Ca3Mg2Rh (C2/c) was studied in r²SCAN, where its reflectance at a wavelength of 450 nm equals 57 %, its reflectance at a wavelength of 550 nm equals 59 %, its reflectance at a wavelength of 633 nm equals 59 % and its reflectance at a wavelength of 650 nm equals 60 %.
Sn4SbTe7 (P-3m1) was studied in r²SCAN+rVV10, where its computed energy band gap equals 0.00 eV.
Within r²SCAN, La2ZnAl3 (Fmmm) is found to have a reflectance at a wavelength of 450 nm of 51 %, a reflectance at a wavelength of 550 nm of 53 %, a reflectance at a wavelength of 633 nm of 55 % and a reflectance at a wavelength of 650 nm of 55 %.
RbMn(CN)3 (P21/c) was studied in r²SCAN, where its magnetic polarization J equals 0.17 T.
EuPaP2 (R-3m) was studied in r²SCAN, where its enthalpy of formation equals -1.51 eV per atom.
Within r²SCAN, LaIr6Si4 (P-6m2) is found to have a reflectance at a wavelength of 450 nm of 47 %, a reflectance at a wavelength of 550 nm of 51 %, a reflectance at a wavelength of 633 nm of 47 % and a reflectance at a wavelength of 650 nm of 47 %.
Within r²SCAN+U+rVV10, CsKMnCl4 (P21/m) is found to have a paramagnetic Curie temperature θ_p of -3.3 K.
Within r²SCAN, Y3CSe2 (Immm) is found to have a maximum ρλ over the transport axes of 31.2 ×10⁻¹⁶ Ω m².
Within r²SCAN+rVV10, Fr2KCu2Cl6 (C2/m) is found to have an average volume per atom of 31.6 A^3/atom.
Ca7CrN6 (Pbcn) was studied in r²SCAN, where its effective mass of electrons equals 3.20 m_0.
CdSiN2 (I-42d) was studied in r²SCAN, where its K/μ equals 2.00, its compressional wave velocity equals 7.35 km/s, its transverse sound velocity equals 4.02 km/s, its average speed of sound equals 4.48 km/s, its Debye temperature T_D equals 587 K and its minimum lattice contribution to the thermal conductivity equals 1.7 W m-1 K-1.
Within r²SCAN, NpCo2GeC (Cmcm) is found to have a size of the Ge NMR quadrupolar coupling C_Q of 19.6 MHz, a frequency of the uppermost Ge NQR line of 3.25 MHz, an electric field gradient V_zz at C of -2.67 ×10²¹ V/m² and an asymmetry parameter η of the C EFG tensor of 0.45.
Rb2VBr2Cl4 (I4/mmm) was studied in r²SCAN+U+rVV10, where its K/μ equals 2.31, its compressional wave velocity equals 2.88 km/s, its transverse sound velocity equals 1.51 km/s, its average speed of sound equals 1.69 km/s, its Debye temperature T_D equals 166 K and its minimum lattice contribution to the thermal conductivity equals 0.36 W m-1 K-1.
La2Pt3AuGa4 (P-4m2) was studied in r²SCAN, where its d_NN(Pt–Ga) equals 2.48 Å, its d_NN(Au–Ga) equals 2.58 Å and its d_NN(La–Ga) equals 3.34 Å.
Within HSE06, RbCdRuCl6 (C2) is found to have a computed energy band gap of 2.08 eV.
Within r²SCAN, ZrCu7Al5 (Imm2) is found to have a free-carrier plasma frequency of 4.49 eV, an RMS Fermi velocity of 6.42 ×10⁵ m/s, a product of resistivity and mean free path of 16.6 ×10⁻¹⁶ Ω m², a lowest Drude plasma frequency of 3.92 eV, a maximum plasma frequency of 5.44 eV and a ρλ product along the best axis of 11.2 ×10⁻¹⁶ Ω m².